r2SCAN+U gives monoclinic AgVP2O7 (P21/c) a net moment of 0.18 μB/atom. DFT (r2SCAN) predicts that SrNi4Si (C2/m) has a net moment of 0.00 μB/atom. DFT (r2SCAN) gives ScRuN (Amm2) a net moment of 0.00 μB/atom. r2SCAN+U predicts that tetragonal IrV2O5 (P4/mmm) has a net moment of 0.00 μB/atom. DFT (r2SCAN) gives trigonal Hf5Fe2Cu (P3m1) a net moment of 0.43 μB/atom. DFT (r2SCAN) gives orthorhombic La2AlWN5 (Ima2) a net moment of 0.00 μB/atom. r2SCAN+U gives α-NaMnO2 (C2/m) a net moment of 0.00 μB/atom. r2SCAN+rVV10 gives orthorhombic Zr2AlSb2 (Imm2) a net moment of 0.00 μB/atom. DFT (r2SCAN) predicts that GaAlO3 (P63/mmc) has a net moment of 0.00 μB/atom. DFT (r2SCAN) predicts that Ca3CuO4 (Pmmm) has a net moment of 0.00 μB/atom. r2SCAN+U gives monoclinic FeVO3 (P21/c) a net moment of 0.60 μB/atom. Experiment gives FeVO3 (phase not stated) a saturation moment per atom of 0.03 μB (4.2 K, at 11 kG, weak net moment, vibrating coil magnetometer). r2SCAN+rVV10 gives trigonal CaHg2As2 (P-3m1) a net moment of 0.00 μB/atom. DFT (r2SCAN) predicts that tetragonal Ta3Co5B2 (P4/mbm) has a net moment of 0.00 μB/atom. r2SCAN+rVV10 gives YBiSnO6 (P321) a net moment of 0.00 μB/atom. r2SCAN+rVV10 predicts that monoclinic NbPdS3 (Pm) (remark: the magnetic order is undecided) has a net moment of 0.02 μB/atom. r2SCAN+rVV10 gives rhombohedral FeBSe3 (R-3) (remark: the magnetic order is undecided) a net moment of 0.00 μB/atom.